First-principles data

tin phosphide (Sn₂P) (space group I4₁/amd, No. 141) | DFT (PBE) | density of electronic states g(E) within roughly 0.2 eV on either side of the Fermi level 0.395 states/eV per atom
TiNbS4 (space group P3m1) | PBE+D3(BJ) | density of electronic states g(E) within roughly 0.2 eV on either side of the Fermi level 0.404 states/eV per atom
InAlPSb (space group Pmm2, No. 25), under an applied pressure of 1 GPa | revTPSS | density of electronic states g(E) within roughly 0.2 eV on either side of the Fermi level 0.360 states/eV per atom | mean Fermi velocity ⟨v_F⟩ 9.517 10⁵ m/s
HfZrSe₂Te₂ (space group Pm, No. 6), ε_[010] = +2%, uniaxial | r2SCAN meta-GGA | density of electronic states g(E) within roughly 0.2 eV on either side of the Fermi level 0.126 states/eV per atom
zirconium titanium nitride (ZrTi₂N₃) (space group P3̄m1, No. 164), +3% (101̄0) biaxial strain | DFT (PBEsol) | density of electronic states g(E) within roughly 0.2 eV on either side of the Fermi level 0.393 states/eV per atom | strain energy E_s 29.82 meV/atom | mean in-plane stress σ_∥ (positive = tensile) 15.15 GPa
VIrSi2 (space group Pmc21), -3% biaxial strain in the (001) plane | rev-vdW-DF2 | density of electronic states g(E) within roughly 0.2 eV on either side of the Fermi level 0.537 states/eV per atom
TiSSe, 2D sheet, ε_biax = +1% in plane | DFT (PBEsol) | density of electronic states g(E) within roughly 0.2 eV on either side of the Fermi level 0.243 states/eV per atom | strain energy E_s 0.679 meV/atom | average in-plane stress σ_2D (+ tensile, − compressive) 0.752 N/m
InBNP (space group P6̄m2, No. 187) | DFT-LDA | density of electronic states g(E) within roughly 0.2 eV on either side of the Fermi level 0.858 states/eV per atom